DFT results

DFT (r2SCAN) predicts that an isolated [110] nanowire with a diameter of 1.32 nm, made of cobalt disilicide (CoSi$_2$) [Fm$\bar{3}$m, No. 225] (Co$_{14}$Si$_{27}$ per period, 41 atoms in total) (remark: this method missed its lab check on elements' work functions; magnetic here, unlike the bulk, perhaps spuriously) has a Φ of 4.68 eV. PBEsol on rescaled r2SCAN geometries gives a free-standing 1.71 nm thick (0001) film of Ru [P63/mmc] (8 atomic layers) (remark: this method missed its lab check on elements' work functions) a Φ of 5.12 eV. PBEsol on rescaled r2SCAN geometries gives a free-standing 0.22 nm thick (110) film of Mo [Im-3m] (1 atomic layer) (remark: this method missed its lab check on elements' work functions; the relaxation wasn't fully converged) a Φ of 5.19 eV. DFT (r2SCAN) gives an isolated [001] nanowire with a diameter of 0.55 nm, made of titanium disilicide (TiSi$_2$) [Cmcm, No. 63] (Ti$_2$Si$_4$ per period, 6 atoms in total) (remark: this method missed its lab check on elements' work functions; magnetic here, unlike the bulk, perhaps spuriously) a Φ of 4.62 eV. r2SCAN+rVV10 gives a full inhibitor layer of (dimethylamino)trimethylsilane (bound by SiMe3(NMe2) → SiC5H14N* + ½ H2) on clean (100) surface of copper (2.0 molecules per nm² in a 1.01 nm² surface cell) (remark: the full layer is unfavourable at 200 °C and 100 Pa) a workfunction of 3.19 eV.